Computed values

## Mg₃AsN (space group R3̄c)
DFT-r2SCAN results
electron DOS mass m_de: 0.75 m₀
conduction band effective density of states N_c at 300 K: 1.6e+19 per cm³
energy separation to the next conduction band: 0.00 eV
effective hole mass: 0.59 m₀
hole DOS mass m_dh: 0.64 m₀
valence-band effective DOS at 300 K: 1.3e+19 per cm³

## InAl₂CrS₆ (space group C2/c)
DFT-r2SCAN results
electron DOS mass m_de: 2.5 m₀
conduction band effective density of states N_c at 300 K: 9.9e+19 per cm³
gap to the next-higher conduction band in the same spin channel: 0.00 eV
energy offset to the CBM of the other spin channel: 0.43 eV
effective hole mass: 1.9 m₀
hole DOS mass m_dh: 2.2 m₀

## C₁₅H₁₄N₂O₃ (space group C2/c)
r2SCAN+rVV10 results
electron DOS mass m_de: 3.8 m₀
conduction band effective density of states N_c at 300 K: 1.9e+20 per cm³
energy separation to the next conduction band: 0.21 eV
effective hole mass: 8.3 m₀
hole DOS mass m_dh: 16 m₀
valence-band effective DOS at 300 K: 1.6e+21 per cm³

## Th₂H₂SeS₂ (space group R3̄m)
r2SCAN+rVV10 results
electron DOS mass m_de: 0.86 m₀
conduction band effective density of states N_c at 300 K: 2e+19 per cm³
energy separation to the next conduction band: 0.09 eV
effective hole mass: 1.8 m₀
hole DOS mass m_dh: 8.8 m₀
valence-band effective DOS at 300 K: 6.5e+20 per cm³

## RbCuAl(PO₄)₂ (space group P2₁/c)
DFT-r2SCAN results
electron DOS mass m_de: 21 m₀
conduction band effective density of states N_c at 300 K: 2.4e+21 per cm³
gap to the next-higher conduction band in the same spin channel: 0.00 eV
effective hole mass: 25 m₀
hole DOS mass m_dh: 21 m₀
valence-band effective DOS at 300 K: 2.5e+21 per cm³

## BaMg₂P₂ (space group Fddd)
r2SCAN+rVV10 results
electron DOS mass m_de: 0.41 m₀
conduction band effective density of states N_c at 300 K: 6.6e+18 per cm³
energy separation to the next conduction band: 0.89 eV
effective hole mass: 0.57 m₀
hole DOS mass m_dh: 1.1 m₀
valence-band effective DOS at 300 K: 2.8e+19 per cm³

## ZnSc₂O₄ spinel
DFT-r2SCAN results
electron DOS mass m_de: 0.48 m₀
conduction band effective density of states N_c at 300 K: 8.4e+18 per cm³
energy separation to the next conduction band: 0.54 eV
effective hole mass: 1.9 m₀
hole DOS mass m_dh: 5.4 m₀
valence-band effective DOS at 300 K: 3.1e+20 per cm³

## CaCu3Ga2Ru2O12 (space group Pn-3)
DFT-r2SCAN results
electron DOS mass m_de: 2.3 m₀
conduction band effective density of states N_c at 300 K: 8.8e+19 per cm³
gap to the next-higher conduction band in the same spin channel: 0.00 eV
energy offset to the CBM of the other spin channel: 0.65 eV
effective hole mass: 0.86 m₀
hole DOS mass m_dh: 1.4 m₀

## InI (space group Cmcm)
r2SCAN+rVV10 results
electron DOS mass m_de: 0.43 m₀
conduction band effective density of states N_c at 300 K: 7e+18 per cm³
energy separation to the next conduction band: 0.87 eV
effective hole mass: 0.25 m₀
hole DOS mass m_dh: 0.49 m₀
valence-band effective DOS at 300 K: 8.6e+18 per cm³

## SrMnF₄ (space group I4₁/a)
r2SCAN+U results
electron DOS mass m_de: 0.55 m₀
conduction band effective density of states N_c at 300 K: 1e+19 per cm³
gap to the next-higher conduction band in the same spin channel: 1.41 eV
effective hole mass: 27 m₀
hole DOS mass m_dh: 15 m₀
valence-band effective DOS at 300 K: 1.4e+21 per cm³

## RaMnF₄ (space group Cmc2₁)
r2SCAN+U results
electron DOS mass m_de: 0.47 m₀
conduction band effective density of states N_c at 300 K: 8.1e+18 per cm³
gap to the next-higher conduction band in the same spin channel: 1.52 eV
hole DOS mass m_dh: 24 m₀
valence-band effective DOS at 300 K: 3e+21 per cm³
valence-band separation E_v1 − E_v2 within the VBM spin channel: 0.00 eV

## Sc₃BSe₆ (space group Cmc2₁)
DFT-r2SCAN results
electron DOS mass m_de: 1.8 m₀
conduction band effective density of states N_c at 300 K: 6.2e+19 per cm³
energy separation to the next conduction band: 0.00 eV
effective hole mass: 0.60 m₀
hole DOS mass m_dh: 1.8 m₀
valence-band effective DOS at 300 K: 6.1e+19 per cm³